First-principles data

DFT-PBE gives a sheet of Sn2VSe6 (+3% biaxial strain in its plane) a magnetization M of 0.09 μ_B/atom.